First-principles data

At the r2SCAN+rVV10 level, KAg<sub>3</sub>Te<sub>2</sub> (potassium silver telluride) in C2/m, #12 shows a 5p-projected electron count per Te site in the occupied bands of 4.9 and a normalized first moment of the occupied Te 5p projected density of states about the VBM of -2.61 eV.

According to DFT-r2SCAN, ScIrGa intermetallic in Pnma, #62 has an intensity reflection coefficient at 450 nm of 51 %, an intensity reflection coefficient at 550 nm of 50 %, an intensity reflection coefficient at 633 nm of 52 % and an intensity reflection coefficient at 650 nm of 53 %.